Calculated properties

Formula  Space group  System  Theory  Result
Cs4Zr5O12  R-3m  -  r²SCAN+rVV10  mean atomic volume 17.2 Å³ per atom
KBiSe2  No. 15  -  r²SCAN+rVV10  heat of formation -0.86 eV atom⁻¹
RbSnGeSiP3  Cmc21  -  r²SCAN+rVV10  mean atomic volume 26.1 Å³ per atom
Ni3Ga3Ge  No. 166  (0001) surface, nonmagnetic calculation  r²SCAN  work function 4.97 eV